triclinic Sr10N4SeS3 (space group P1); HSE06; calculated smallest direct gap 1.728 eV; harmonic average of the effective mass of holes over crystal directions 2.002 m0